Compound & Case & Theory & Remark & Electronic part (gas phase) of the Gibbs activation barrier at 25 °C [kJ mol⁻¹] & Implicit solvation term in ΔG‡ (25 °C) [kJ mol⁻¹] & Vibrational zero-point term in the activation Gibbs energy at T = 25 °C [kJ mol⁻¹] & Thermal correction to ΔH‡ at 25 °C (ZPE not included) [kJ mol⁻¹] & Activation entropy term −TΔS‡ at 25 °C [kJ mol⁻¹] \\
\hline
Si–O bond cleavage in SiF$_3$-OSi(OH)$_3$ (SiO$_2$ cluster model) by HF with H$_3$PO$_4$ in aqueous solution & reactants plus 3 explicit H2O, preformed etchant complex conc. 1 M, associative mechanism & ωB97M-V/SMD//B3LYP-D4 & this method missed its lab check & -45.4 & 5.5 & 11.6 & -5.0 & 67.9 \\
aqueous cleavage of the Si-H bond of Si(SiH3)(CH3)(OH)-H (a cluster model of silicon with carbon) by water & 3 additional explicit water molecules, pure water, associative mechanism & ωB97M-V/SMD//B3LYP-D4 & this method missed its lab check & 133.0 & -52.6 & -5.9 & -3.6 & 49.2 \\
Ga–P oxidation by Br$_2$(aq) in GaP modeled as the Ga(OH)$_2$(H$_2$O)-PH$_2$ cluster & extra explicit H2O: 3, etchant: 1 mol/L, reaction type: multistep oxidation & ωB97M-V/SMD//B3LYP-D4 & this method missed its lab check; rough, as its top isn't a saddle; the metal has fewer neighbors than in many solids, so may react far more easily than its film; the metal may hold too few waters; ωB97M-V's barriers on metals are below measured ones & -153.1 & 93.5 & 10.4 & -3.8 & 63.1 \\
the aqueous cleavage of the Si-Si bond of SiH2-SiH2 in the ring SiH2(SiH2)4 (a cluster model of amorphous silicon) by HF2⁻ & 3 further explicit waters, etchant at 1 mol/L, associative path & ωB97M-V/SMD//B3LYP-D4 & this method missed its lab check; rough, as its top isn't a saddle & -44.3 & 69.5 & 1.4 & 1.9 & 49.7 \\
Hf-O bond-breaking reaction in wet etching of Hf silicate by aqueous HF (cluster model Hf(OH)$_3$-OSi(OH)$_3$) & 3 additional explicit water molecules, 1 M etchant, pathway in which the metal first binds the incoming group & ωB97M-V/SMD//B3LYP-D4 & this method missed its lab check; the metal has fewer neighbors than in many solids, so may react far more easily than its film; the metal may hold too few waters; ωB97M-V's barriers on metals are below measured ones; forms with a further bridge, which can be much lower, were left out & 113.3 & -43.8 & -5.7 & -2.0 & 2.6 \\
Si–O bond scission in aqueous Si(OH)$_2$F-OSiH$_3$, a molecular model of SiO$_2$, by H2O with the aid of H$_2$SO$_4$ & reactants plus 3 explicit H2O, preformed etchant complex conc. 1 M, associative mechanism & ωB97M-V/SMD//B3LYP-D4 & this method missed its lab check & -42.2 & 34.2 & 12.1 & -4.4 & 63.9 \\
the aqueous cleavage of the Si-Si bond of SiH2-Si on an edge of a ten-atom cage cut from silicon and capped with H, as on a (100) face (a cluster model of silicon) by F⁻ & 3 further explicit waters, etchant at 1 mol/L, direct path with no adduct & ωB97M-V/SMD//B3LYP-D4 & this method missed its lab check & -62.5 & 97.5 & -1.1 & -2.3 & 62.7 \\
silicon–chlorine bond cleavage in SiCl$_3$-Cl by HF under aqueous conditions & 3 additional explicit water molecules, 1 M etchant, associative mechanism & ωB97M-V/SMD//B3LYP-D4 & this method missed its lab check & 30.7 & -25.5 & 2.9 & 0.7 & 49.2 \\